Calculated properties

pristine monoclinic HfO2(-111), surface Hf atom (bonded to 6 O, and to O of the adsorbate; 0.8 Å below the adsorbate-free surface's top heavy atom; one of 2 alike) beside reacted H2O2 (split into HO2 (on Hf) and H (on O)), coverage 0.76 per nm² | HSE06 ΔSCF on r²SCAN+rVV10 geometries (remark: its lab check passed, but had no case like this; its calibration, in a metal, may not carry over; other products may be lower; less sure for a transition metal in a compound) | Hf 4f7/2 BE (vs. E_vac of the adsorbate-free surface, one-point calibration to experiment) 21.49 eV
Cu(111) (clean surface), (cyclopentadienyl)tris(dimethylamido)hafnium adsorbed on a full inhibitor layer of ethanethiol (bound by EtSH → C2H5S* + ½ H2; 6.1 per nm²), 1.48 nm² cell, gas at 10 Pa | transition-state theory on r²SCAN+rVV10 (remark: not checked against measurements; with estimated vibrations) | log10 θ_mol,eq (fractional, non-reactive) at 250 °C -11.0
wurtzite aluminum nitride [P6_3mc], Se atom occupying a N lattice site (Se_N), charge +1, no free-carrier scattering, 1e20 defects/cm³, averaged over directions | r²SCAN + T-matrix and Boltzmann transport (remark: this method missed its lab check on dopants that give free carriers) | phonon thermal conductivity at room temperature with the defect's mass mismatch but unchanged force constants 161 W m⁻¹ K⁻¹
dissociative ionization of gaseous COBr into CO + Br⁺ + 2 e⁻ by electron impact | PBE0-D3(BJ)//ωB97X-D3(BJ) (remark: not checked against measurements) | thermochemical threshold at 0 K 11.97 eV
transition state in the aqueous cleavage of the As-O bond of As(OH)2-OAs(OH)2 (a cluster model of the native oxide of a III-V compound of As) by H2O2 (keeping its O-O bond), 3 further explicit waters, etchant at 1 mol/L, direct path with no adduct; at this point: As-O forms, As-O breaks and H transfer | B3LYP-D4/C-PCM | d(As–O) for the bond to the leaving group 2.793 Å | magnitude of the imaginary vibrational frequency 561 1/cm | arsenic–oxygen separation along the forming bond 2.135 Å | bond angle between the attacking and departing groups 174 °
bare surface of amorphous InGaZnO4, reaction AlCl3 → AlCl2* + Cl* (dissociative adsorption), 1.16 nm² cell | RPBE//r²SCAN+rVV10 (remark: not checked against measurements; one patch of a glass that a learned potential made) | energy of adsorption of the unreacted species (exothermic taken as negative) -2.02 eV | ΔE from reactants at infinite separation to product -2.44 eV
gas-phase reaction MoCl5(CO) → MoCl5 + CO | ωB97M-V//PBE0-D3(BJ) (remark: this method missed its lab check) | bond dissociation energy at 298 K (as an enthalpy) 24.0 kJ mol⁻¹ | reaction Gibbs energy, Δ_rG, at T = 298 K and p = 1 bar -20 kJ mol⁻¹ | reaction Gibbs energy, Δ_rG, at T = 500 K and p = 1 bar -50 kJ mol⁻¹ | reaction Gibbs energy, Δ_rG, at T = 700 K and p = 1 bar -81 kJ mol⁻¹
zinc-blende gallium phosphide [F-43m], Sn atom occupying a P lattice site (Sn_P) | hybrid DFT (HSE06) (remark: not checked against measurements) | most positive stable charge state 1 e | minimum stable charge state -1 e
gas-phase ion-pair formation e⁻ + TiCpCl → TiCl⁺ + Cp⁻ + e⁻ | r²SCAN-D4//ωB97X-D3(BJ) (remark: not checked against measurements) | thermochemical threshold at 0 K 9.93 eV
gas-phase dissociation Li(allyl)⁺ → Li⁺ + allyl | ωB97M-V//ωB97X-D3(BJ) (remark: not checked against measurements) | dissociation energy D_0 1.09 eV
SiO2(101) (α-cristobalite, single SiOH: 4.9 nm⁻²), C atom (in a molecule with no bond to the surface; bonded to 2 H, O and C; one of 3 alike) of intact adsorbed (3-aminopropyl)triethoxysilane, coverage 0.61 per nm² | PBEsol ΔSCF on r²SCAN+rVV10 geometries (remark: its lab check passed, but had no case like this) | C 1s BE (vs. E_vac of the adsorbate-free surface, one-point calibration to experiment) 292.21 eV
wet-etch step in which aqueous OH⁻ breaks the Ge-Sn bond of the GeSn cluster model GeH3-SnH3, 3 further explicit waters, etchant at 1 mol/L, direct path with no adduct | ωB97M-V/C-PCM//B3LYP-D4 (remark: this method missed its lab check) | maximum Gibbs energy rise from the reactants or any minimum to a later transition state at 25 °C 91.9 kJ mol⁻¹ | log10 of the pseudo-first-order Eyring rate constant per bond in s⁻¹ at 25 °C and 1 mol/L etchant -3.3
γ-indium monoselenide, Mg interstitial defect (Mg_i), in the growth that favours it most, with chemical potentials relative to the elements of -1.64 eV for Mg | r²SCAN+rVV10 with HSE06 band edges + a hydrogenic model with r²SCAN's band mass (remark: a lower state may be missing; not converged with the cell's size; not checked against measurements) | formation energy (charge 0, Fermi level at VBM) 2.02 eV
hydrogen-terminated silicon (110) with one Si-H bond per top-layer atom, etch step (*Si)(*SiH)2Si(OH) + H2O(g) → (*SiH)2Si(OH)2 + *SiH (H2O breaking the Si-Si back bond), 1.25 nm² cell | HSE06-D3(BJ)//r²SCAN+rVV10 with a ωB97M-V cluster correction (remark: not checked against measurements) | adsorption energy of the pre-reaction complex (negative if exothermic) -0.34 eV | energy of the product state with respect to the non-interacting reactants -0.54 eV
the gas-phase reaction SiBr3CH3 → SiBr3 + CH3 | a collision-limit estimate on ωB97M-V//PBE0-D3(BJ) with Lindemann falloff (remark: not checked against measurements) | decadic logarithm of the maximum rate coefficient in s⁻¹ at 300 °C in 100 Pa of N2 -16.3
Mg–Os pair (neutral atoms, isolated), lowest electronic state found, spin-unrestricted | scalar-relativistic r²SCAN | net unpaired electron count at an internuclear distance of 0.6 Å 0.00 | net unpaired electron count at an internuclear distance of 1 Å 0.00 | net unpaired electron count at an internuclear distance of 1.1 Å 0.00 | net unpaired electron count at an internuclear distance of 1.2 Å 0.00 | net unpaired electron count at an internuclear distance of 1.3 Å 0.00 | net unpaired electron count at an internuclear distance of 1.4 Å 2
amorphous In-Ga-Zn oxide (In:Ga:Zn = 2:1:3), Zn atom (bonded to 4 O; 3.96 Å from the defect) at interstitial H (charge +1; as a hydroxyl; nearest metals Zn at 2.3 Å, In at 2.3 Å, Zn at 2.4 Å, Ga at 2.7 Å and Zn at 3.0 Å) | DFT (r2SCAN) (remark: not checked against measurements; a learned potential made the glass; without the cell's charged background, about 0.2 eV higher per unit of positive charge; with the core hole its sign may differ) | initial-state contribution to the Zn 1s binding energy shift from the average over Zn atoms in the defect-free film 0.04 eV | initial-state Zn 1s core-level binding energy shift relative to the same atom in the defect-free structure 0.02 eV
beta-silicon nitride [P6_3/m], pair made of a H interstitial defect and a P atom occupying a Si lattice site (H_i–P_Si), charge -2, C1 symmetry, local vibrational mode: the 2nd highest of 2, a bend or wag of H across its bond to N | PBEsol at r²SCAN's lattice | harmonic wavenumber ν̃ 1180 1/cm
Cl_Si substitutional defect at the Σ5 (210)[001] symmetric tilt GB in NiSi2 (fluorite), one solute atom per 1.30 nm² | RPBE (remark: not checked against measurements; the cut leaves faces that lie above the crystal's plain ones) | Rice-Wang change in work of separation per solute atom, solute left in its as-cleaved position (negative if embrittling) -1.78 eV
amorphous In-Ga-O with In:Ga = 1:1, In atom (bonded to 6 O at 2.06 to 2.43 Å), defect-free, quenched sample 2 | LAK on r²SCAN geometries (remark: such values missed their lab check, which had only other elements; a learned potential made the glass) | indium-115 quadrupolar coupling C_Q -210 MHz
ordered In<sub>0.125</sub>Al<sub>0.875</sub>N [Cm], Er replacing In, an ordered alloy, with the pure elements as reservoirs | rev-vdW-DF2 with HSE06 band edges (remark: the guest's 4f shell is frozen; not checked against measurements) | ΔH_f (E_F = E_VBM + E_g/2) -2.17 eV | q minimizing the formation energy E_f(q) at E_F = E_g/2 above the VBM 0.00 e
formation of the Ti(NCO)3⁺/NCO⁻ ion pair in electron collisions with free Ti(NCO)4 molecules | B2GP-PLYP-D3(BJ)//ωB97X-D3(BJ) (remark: not checked against measurements) | thermochemical threshold at 0 K 8.87 eV
single Sb atom on free-standing ML 1T-ZrS2 with a top-bottom S vacancy pair at the shortest possible separation, where it lands | r²SCAN+rVV10 | Bader charge of Sb -0.99 e | closest Sb–Zr distance 2.84 Å
Cu substituting for Te in free-standing monolayer 2H-MoTe2 | rev-vdW-DF2 (remark: a lower bound, as the guest's own compounds aren't counted; not checked against measurements) | energy of formation when neutral, molybdenum-rich, taking copper from its fcc crystal 2.44 eV | energy of formation when neutral, tellurium-rich, taking copper from its fcc crystal 2.70 eV
ordered Ge0.25Si0.75 [P-4m2], Zr atom occupying a Si lattice site (Zr_Si), an ordered alloy, on the 2g site with 2 Si + 2 Ge neighbours at a mean 2.38 Å | hybrid DFT (HSE06) | shortest Zr–Si separation, defect charge 0 2.54 Å | off-center displacement of Zr (charge state 0) 0.91 Å
Al5W [P6322], Cl on Al's site, the 2d Al site | DFT (r2SCAN) | relaxation volume V_rel calculated with a supercell of 216 lattice sites 4.9 Å^3 | minimum interatomic distance between the defect atom and W 2.63 Å | Δr(Cl), displacement of the defect atom from the site centre 0.33 Å
free-standing single layer of 1T-PtSe2 with one adsorbed hafnium atom | rev-vdW-DF2 | stable defect charge q (E_F = midgap) 0.00 e
SiC [P63mc], basal 90° Shockley partial, 4H polytype, Burgers vector 1/3⟨1-100⟩, line along ⟨11-20⟩, glide plane (0001), core structure: glide set, with the single-period reconstruction, dipole array with cores 19 Å apart | HSE06 on r²SCAN geometries (remark: the same calculation in r2SCAN missed its lab check) | ΔE_core per unit dislocation length, referenced to the structure most stable in r2SCAN, averaged over the C-core and Si-core dislocations 0.077 eV/Å
loss of OH from gas-phase InH2(OH)⁺ to form InH2⁺ | ωB97M-V//ωB97X-D3(BJ) (remark: not checked against measurements) | dissociation energy D_0 0.83 eV
hydrogen interstitial close to the amorphous Al2O3/amorphous InGaZn4O7 interface, 2.2 Å into the amorphous InGaZn4O7 from interface 1, bonded to 1 O at charge +1, bonded to 2 Ga at charge -1 | hybrid DFT (HSE06) (remark: one site in one model; shallow levels aren't counted) | only stable charge state within the gap of amorphous InGaZn4O7 1 e
Ag–Pb pair (neutral atoms, isolated), lowest electronic state found, positive if the Pb end is positive | scalar-relativistic r²SCAN | dipole moment with the atoms 1.5 Å apart 0.24 D | dipole moment with the atoms 1.6 Å apart -0.07 D | dipole moment with the atoms 1.8 Å apart 0.14 D | dipole moment with the atoms 2 Å apart -0.09 D | dipole moment with the atoms 2.2 Å apart -0.15 D | dipole moment with the atoms 2.4 Å apart -0.08 D
Σ75 (7-51)[11-2] symmetric tilt grain boundary in bcc Mo | DFT (r2SCAN) | r_void,max (void center to nearest nucleus) 2.11 Å